Simulation summary

Crystal, Symmetry, Method, Mean density of states in a window of roughly ±0.4 eV centred on EF [states/eV per atom], Spin polarization near the Fermi level [%], Highest spin moment of any atom [μ_B], experiment
iron telluride, P63/mmc, LDA, 1.173, -41.50, 2.114, "FeTe (P4/nmm): ordered moment 2 μB (for Fe, approximate, slightly off-stoichiometric)"